Simulation summary

r2SCAN+rVV10 gives amorphous HfO$_2$ after Cl-for-OH substitution at 5.0 nm⁻², from an initial OH coverage of 6.7 nm⁻² (1.20 nm² cell) (remark: a rebuilt layer, which a real surface needn't reach; one patch of a glass that a learned potential made) a total number of ruptured back bonds in the cell of 1. r2SCAN+rVV10 gives initially clean Rh(111) after adsorption of 8.0 H atoms per nm² (0.75 nm² cell) (remark: its electronic state is in doubt; r2SCAN+rVV10's magnetism here may be an artefact) a total number of ruptured back bonds in the cell of 0.0. r2SCAN+rVV10 gives H-terminated Si(110) (one H per top Si atom) with 1.6 HF per nm² adsorbed (1.25 nm² cell) (remark: a rebuilt layer, which a real surface needn't reach) a total number of ruptured back bonds in the cell of 2. r2SCAN+rVV10 predicts that initially clean Al(111) after adsorption of 14.5 Cl atoms per nm² (0.83 nm² cell) (remark: a rebuilt layer, which a real surface needn't reach) has a total number of ruptured back bonds in the cell of 25. r2SCAN+rVV10 predicts that amorphous Al$_2$O$_3$ with F (rearranged, 7.2 HF adsorbed per nm²) (1.11 nm² cell) (remark: a rebuilt layer, which a real surface needn't reach; one patch of a glass that a learned potential made) has a total number of ruptured back bonds in the cell of 9. r2SCAN+rVV10 predicts that the otherwise clean, siloxane-terminated (0001) surface of α-quartz SiO$_2$ at an adsorbed HCl coverage of 1.4 nm⁻² (1.44 nm² cell) (remark: a rebuilt layer, which a real surface needn't reach) has a total number of ruptured back bonds in the cell of 2. r2SCAN+rVV10 gives the initially clean β-Si$_3$N$_4$(10-10) surface after adsorption of 4.5 HF molecules per nm² (1.32 nm² cell) (remark: a rebuilt layer, which a real surface needn't reach) a total number of ruptured back bonds in the cell of 3. r2SCAN+rVV10 gives initially bare Si0.5Ge0.5(100), with buckled dimers (p(2×2)), after adsorbing 3.3 HCl per nm² (1.23 nm² cell) (remark: one random arrangement of the alloy) a total number of ruptured back bonds in the cell of 0.0.